First-principles data

We ran PBE on the (0001) surface of α-quartz SiO2 (slab thickness = 5.5 Å) and found that its VBM depth below vacuum is 8.0 eV. As measured, SiO2 (amorphous) has an ionisation energy of 9.4 eV. When the (11-20) surface of InF3 [R-3c] (5.4 Å film) is calculated with PBEsol, the VBM depth below vacuum is 9.7 eV. When the (010) surface of Ge5STe4 [Cm] (6.1 Å film) is calculated with PBE, the VBM depth below vacuum is 4.7 eV. When an ultrathin sheet of rhombohedral BiSbTe3 [R3m] (3-layer slab) is calculated with optB86b-vdW (remark: doubtful), the VBM depth below vacuum is 4.8 eV. When the (11-20) surface of Li2CdZnP2 [R3m] (8.4 Å film) is calculated with r²SCAN, the VBM depth below vacuum is 4.4 eV. We ran HSE06@PBE on the (001) surface of rutile GeO2 (slab thickness = 5.8 Å) and found that its VBM depth below vacuum is 9.5 eV. We ran HSE06@PBE on the (100) surface of t-ZrO2 (slab thickness = 16.3 Å) and found that its VBM depth below vacuum is 6.9 eV. We ran PBEsol on the (001) surface of B1 CsI (slab thickness = 15.3 Å) and found that its VBM depth below vacuum is 5.5 eV. When CsI (Pm-3m) is measured, the ionisation energy is 6.45 eV (photoelectric threshold). When the (110) surface of tetragonal K2NaCl3 [I4/mmm] (slab thickness = 6.2 Å) is calculated with LDA, the VBM depth below vacuum is 6.5 eV. We ran PBE+D3 on the (100) surface of orthorhombic MgSiN2 [Pna21] (slab thickness = 10.6 Å) and found that its VBM depth below vacuum is 4.9 eV. We ran HSE06@PBE on an ultrathin sheet of InAl2Se2S (remark: doubtful) and found that its VBM depth below vacuum is 6.2 eV. When the (10-10) surface of trigonal Cs5RbCl6 [P-3m1] (slab thickness = 12.6 Å) is calculated with r²SCAN, the VBM depth below vacuum is 5.6 eV. We ran PBE on an ultrathin sheet of SnGeCr4Si2Se12 (remark: doubtful) and found that its VBM depth below vacuum is 5.7 eV. When an ultrathin sheet of trigonal BiSbI6 [P312] (1L) is calculated with PBE+D3(BJ), the VBM depth below vacuum is 6.2 eV. We ran AM05 on V_Se[0] (site 3 of 3) in a sheet of Ga6TeSe5 (periodic cell with 36 atoms) (remark: doubtful) and found that its VBM depth below vacuum is 5.1 eV. When the (11-20) surface of rhombohedral ordered Sn0.5Ge0.25Si0.25 [R3m] (H-terminated 4.3 Å slab) is calculated with PBE, the VBM depth below vacuum is 4.9 eV. We ran PBEsol on a film, in (11-20) orientation, of Y2ScAlO6 (thickness ~8 Å, S replacing the outermost O atoms) and found that its VBM depth below vacuum is 7.2 eV. We ran r²SCAN on the (010) surface of monoclinic Ge2ScSbTe5 [Cm] (slab thickness = 8.9 Å) and found that its VBM depth below vacuum is 4.7 eV. When the (10-10) surface of trigonal In6P3SbAs2 [P31m] (slab thickness = 12.8 Å) is calculated with r2SCAN+rVV10, the VBM depth below vacuum is 5.2 eV. We ran PBEsol on the (10-10) surface of B4 MgO (slab thickness = 5.7 Å) and found that its VBM depth below vacuum is 5.6 eV. In experiments on MgO (Fm-3m), the ionisation energy is 6.7 eV (MIES). When an ultrathin sheet of hexagonal BN [P-6m2] (2-layer slab) is calculated with LDA (remark: doubtful), the VBM depth below vacuum is 6.2 eV. When the (100) surface of tetragonal YInN2 [P4/nmm] (slab thickness = 3.4 Å) is calculated with PBE, the VBM depth below vacuum is 4.1 eV. When the (11-20) surface of rhombohedral ZrSiC2 [R3m] (slab thickness = 9.9 Å) is calculated with r²SCAN, the VBM depth below vacuum is 3.6 eV. We ran PBE on the (11-20) surface of trigonal BaMg2P2 [P-3m1] (slab thickness = 8.8 Å) and found that its VBM depth below vacuum is 4.0 eV. When the (10-10) surface of 4H-SiC (H-terminated 10.7 Å slab) is calculated with HSEsol, the VBM depth below vacuum is 5.6 eV. We ran LDA on an ultrathin sheet of trigonal PtS2 [P-3m1] (4-layer slab) and found that its VBM depth below vacuum is 5.3 eV. When the (11-20) surface of rhombohedral Cs2O [R-3m] (slab thickness = 12.8 Å) is calculated with PBE+D3(BJ), the VBM depth below vacuum is 2.1 eV. We ran PBE on the (11-20) surface of trigonal ordered GaAs0.5Sb0.5 [P3m1] (slab thickness = 4.2 Å) and found that its VBM depth below vacuum is 5.2 eV. We ran PBE on a film, in (0001) orientation, of Si3N4 (thickness ~7 Å, As replacing the outermost N atoms) and found that its VBM depth below vacuum is 5.3 eV. When the (100) surface of tetragonal B2Te5 [I4/m] (slab thickness = 16.0 Å) is calculated with HSE06, the VBM depth below vacuum is 5.4 eV. When a sheet of Tl2ClI [Amm2] (2 layers) is calculated with PBEsol (remark: doubtful), the VBM depth below vacuum is 4.8 eV. When the (10-10) surface of hexagonal-diamond Ge [P63/mmc] (H-terminated 17.3 Å slab) is calculated with PBEsol, the VBM depth below vacuum is 4.1 eV.